{"compound": "MnNi5Zn2", "space_group": "I4/mmm, #139", "method": "DFT-r2SCAN", "elastic constant (C11) [GPa]": 240, "elastic constant (C12) [GPa]": 121, "elastic constant (C13) [GPa]": 158, "elastic constant (C33) [GPa]": 218, "elastic constant (C44) [GPa]": 128, "elastic constant (C66) [GPa]": 106}
{"compound": "Zr3Rh2PdZnAl2", "space_group": "Amm2, #38", "method": "DFT-r2SCAN", "elastic constant (C11) [GPa]": 168, "elastic constant (C12) [GPa]": 139, "elastic constant (C13) [GPa]": 133, "elastic constant (C22) [GPa]": 220, "elastic constant (C23) [GPa]": 111, "elastic constant (C33) [GPa]": 226}
{"compound": "BiAsTe3", "space_group": "P2_1/m, #11", "method": "r2SCAN+rVV10", "elastic constant (C11) [GPa]": 43.1, "elastic constant (C12) [GPa]": 15.8, "elastic constant (C13) [GPa]": 22.4, "elastic constant (C22) [GPa]": 66.7, "elastic constant (C23) [GPa]": 19.3, "elastic constant (C33) [GPa]": 46.3}
{"compound": "Ag3CrO6", "space_group": "Cmc21", "method": "DFT-r2SCAN", "elastic constant (C44) [GPa]": 13.4, "elastic constant (C55) [GPa]": 15.1, "elastic constant (C66) [GPa]": 19.3}